* TaSr₂Na₃O₆ (C2/m, #12): r2SCAN calculated SOC-corrected minimum direct gap 4.38 eV
* C₁₅H₁₁IO₂S (P1̄, #2): r2SCAN+rVV10 shifted to the HSE06 gap refractive index at 589 nm in a direction 19° from the a axis 1.66, index of refraction at 35° to the b-axis for a wavelength of 589 nm 1.98, refractive index at 25° from [001] at a wavelength of 589 nm 2.34
* Pa₂CePbO₈ (I4̄m2, #119): r2SCAN hole effective mass in the ab plane 0.81 mₑ, hole effective mass along the c axis 6.9 mₑ
* Mo₃W₃Nb₂ (Immm, #71): r2SCAN ε_2 at 0.5 eV excluding the intraband (Drude) term 24, ε_2 at 0.75 eV excluding the intraband (Drude) term 20, ε_2 at 1 eV excluding the intraband (Drude) term 31, ε_2 at 1.25 eV excluding the intraband (Drude) term 34, ε_2 at 1.5 eV excluding the intraband (Drude) term 33, ε_2 at 2 eV excluding the intraband (Drude) term 23
* CoP3 (Im-3): r2SCAN stiffness coefficient c11 344 GPa, stiffness coefficient c12 64.7 GPa, stiffness coefficient c44 125 GPa
* La₂LiFrO₄ (Cmcm, #63): r2SCAN energy spacing of the two uppermost valence bands 0.00 eV
* AgPbPuCl6 (P42nm): r2SCAN+rVV10 distance to the convex hull 74 meV/atom, E_coh 3.66 eV/atom, ρ 4.83 g/cc, formation energy per atom including spin-orbit coupling -1.629 eV/atom
* Pd₄MgLa (F4̄3m, #216): r2SCAN mean net atomic charge of La from Bader analysis 1.48 e, mean net atomic charge of Mg from Bader analysis 1.44 e, mean net atomic charge of Pd from Bader analysis -0.73 e
* Sn₃Au₈Sr₃ (Pnnm, #58): r2SCAN mean net atomic charge of Sr from Bader analysis 1.45 e, mean net atomic charge of Au from Bader analysis -0.69 e, mean net atomic charge of Sn from Bader analysis 0.39 e
* BiCO₃ (R3̄m, #166): r2SCAN+rVV10 stiffness coefficient c11 201 GPa, stiffness coefficient c12 103 GPa, stiffness coefficient c13 9.7 GPa, stiffness coefficient c33 55.9 GPa, stiffness coefficient c44 8.6 GPa, stiffness coefficient c14 -4.1 GPa
* CePbBr₆ (R3̄, #148): r2SCAN+rVV10 shifted to the HSE06 gap refractive index at 589 nm (E ⊥ c) 2.56, c-axis refractive index at 589 nm 2.65
* NbHfGe (Pnma, #62): r2SCAN Hf 5d contribution to N(E_F) in states per eV per Hf atom 0.52, Nb 4d contribution to N(E_F) in states per eV per Nb atom 0.65, Ge 4s contribution to N(E_F) in states per eV per Ge atom 0.009, Ge 4p contribution to N(E_F) in states per eV per Ge atom 0.12